Simulation summary

V_O–N complex near the m-HfO₂(001)/a-SiO₂ interface, 5.9 Å into the monoclinic HfO2 from interface 1 by HSE (remark: one site in one model; a metastable level; this method missed its lab check) → transition level above valence band of monoclinic HfO2 (+1/0) 2.11 eV, transition level above valence band of monoclinic HfO2 (0/-1) 2.10 eV